Computed values

vdW-DF-cx+SOC predicts that tetragonal FeSrCaBaO$_6$ (I-4) (remark: doubtful: the run may have ended in a false, metastable or unconverged electronic or spin state) has a magnetic moment per atom of 0.21 μB per atom.

HSE06 predicts that the (010) surface of Sc2Te3 (C2/m) (18.2 Å film) has a conduction band minimum below the vacuum level of 4.27 eV.

r²SCAN+D3(BJ) predicts that the As$_{\mathrm{Se}}$ defect (site 2 of 5) in trigonal Sn$_4$TaSe$_{10}$ (P-3m1) (1-in-30 replacement) has a ΔE$_{sub}$ of 1.71 eV.

GGA-PBEsol predicts that tetragonal Ca$_4$GeTeSe$_4$ (I4/m) has an E$_f$ of -1.58 eV per atom.

r²SCAN gives a (001)-oriented surface of tetragonal Pd$_4$Cr (I4/m) (5.8 Å thin film) (remark: not the ground state) a work function Φ of 4.77 eV.

GGA-PBEsol gives ZrNb4Mn5 (P4/mmm) a volume of 14.2 A^3/atom.

mBEEF predicts that YCu4AlGa (I-4m2) has an optical reflectivity at a wavelength of 589 nm of 55.48 %, an optical constant n at 193 nm of 1.039 and a 193 nm extinction coefficient of 1.976.

r²SCAN predicts that a (100)-oriented surface of tetragonal IrTiSr (P4/nmm) (8.6 Å thin film) has a work function Φ of 2.98 eV.

LDA predicts that a 2D form of ordered GaTe$_{0.5}$S$_{0.5}$ has a conduction band minimum below the vacuum level of 4.55 eV.

r²SCAN gives neutral Au on the Bi site in AuBi$_{2}$Te (R-3m, no. 166) (28-atom simulation cell, with respect to the elemental phases) (remark: doubtful) an E$_{form}$ of 0.16 eV.

r²SCAN gives the Mg$_{\mathrm{Ag}}$ defect (site 3 of 4) in trigonal InCu$_3$Ag$_2$ (P3m1) (1-in-16 replacement) a DOS within ~0.4 eV of E$_F$ of 0.303 states/eV per atom.

r²SCAN predicts that RbK2Br3 (P-3m1) has a hole conductivity effective mass (directional harmonic mean) of 1.457 mₑ.

r²SCAN predicts that orthorhombic MoW$_2$HfSi$_7$As (Amm2) (near pair) has a DOS within ~0.4 eV of E$_F$ of 0.251 states/eV per atom.

HSE06 gives a (110)-oriented surface of cubic NiPdSb (F-43m) (4.1 Å thin film) (remark: doubtful: it includes the strain energy of another functional's geometry) a surface energy γ of 1.11 J/m2.

r²SCAN predicts that orthorhombic ordered SrBa$_{0.5}$Ca$_{1.5}$NSb (Fmmm) has a volume of 26.3 A^3/atom.

rVV10 predicts that PtSnV2Se8 (C2/m) (remark: without LO-TO splitting) has a highest-frequency Γ mode without LO–TO splitting of 230 cm⁻¹.